DFT results

Q: What does r2SCAN give for S at the Σ19 (331)[1-10] symmetric tilt grain boundary in fcc Cu (at interstitial sites, 3.59 atoms nm⁻² of solute) (remark: the solute changed the boundary's structure)?
A: The shortest S-Cu distance is 2.35 Å, the shortest S-S distance is 2.53 Å, the Bader charge of the S solute is -0.63 e and the expansion normal to the boundary, relative to the clean one is 0.62 Å.